Calculations on the point defect Cd_{Si} in 4H-SiC (polytype 4H, Si h-site, defect charge +1, spin 2S = 3, no carrier-phonon scattering, N_def = 1×10²⁰ cm⁻³, orientational average) with r2SCAN + T-matrix and Boltzmann transport (remark: this method missed its lab check on dopants that give free carriers; the defect's scattering is probably a little low; leaves out scattering by the defect's spin or reorientation) yield a reduction in lattice thermal conductivity at room temperature of 64 % and a defect-induced thermal resistivity at room temperature of 4.1 m K/kW.